DFT results

perovskite BaTiO3/BaZrO3 (001) superlattice, alternating 3 and 1 cation planes, zero stress by LDA (remark: not checked against measurements) => ΔE_f w.r.t. 0.75 BaTiO3 + 0.25 BaZrO3 (both perovskite) 45.4 meV per formula unit